Simulation summary

## ZrTiAg, (101) surface slab, approx. thickness 10 Å, Au instead of the outermost Ag
DFT-PBEsol results
DOS within ~0.2 eV of E_F: 1.222 states/eV per atom
electron spin polarization in an energy window around E_F: 4.31 %
largest local magnetic moment (spin contribution): 0.603 Bohr magnetons

## ZrTiGe4O12 in C2, neutral Li interstitial, 36-atom cell
LC-ωPBE results
remark: doubtful
theoretical maximum gap around the Fermi energy: 7.737 eV

## Mg2ZnO3 in I4/mmm, substitutional P impurity at the O site (next to 2 Mg and 4 Zn), 1 of 15 replaced
SevenNet-0 (machine-learned potential) results
substitutional energy: 5.17 eV

## Au3InSb2 in I4/mmm, (001) facet, t_film = 8.6 Å
DFT-r2SCAN results
surface energy γ: 0.25 J/m^2

## AlB2-type VB2 in P6/mmm
PBEsol+DMFT results
max. long-lived d moment (PM state): 0.155 Bohr magnetons
largest equal-time local magnetic moment of any d shell: 1.763 Bohr magnetons

## MgCd2Hf3N6 in P31m
DFT-PBEsol results
effective mass of electrons: 0.28 m0

## Mg2CdZnO4 in I-42m, Ag substituting for Cd, 1 in 8
DFT-PBEsol results
total magnetic moment per cell: 1 Bohr magnetons
largest local magnetic moment (spin contribution): 0.281 Bohr magnetons

## PtCu4 in I4/m
SOGGA results
formation enthalpy: -0.09 eV/atom